Computed values

Formula & Case & Functional & Remark & log10(k_max / s⁻¹) at 300 °C in 100 Pa N2, with k_max an upper bound on the rate constant \\
\hline
gas-phase reaction NbCp(CO)4 → Nb(CO)4 + Cp & - & a collision-limit estimate on ωB97M(2)//PBE0-D3(BJ) with Lindemann falloff & not checked against measurements & -24.6 \\
gas-phase reaction Rh(Me-amd)(CO)2 → Rh(CO)2 + Me-amd & Me-amd: N,N'-dimethylacetamidinate & a collision-limit estimate on CCSD(T)//PBE0-D3(BJ) with Lindemann falloff & not checked against measurements; the program warned about an electronic state & -15.5 \\
gas-phase reaction CH2CCHCHCHCCH → CH2CCCHCHCCH + H & - & a collision-limit estimate on r2SCAN-D4//PBE0-D3(BJ) with Lindemann falloff & not checked against measurements & -12.7 \\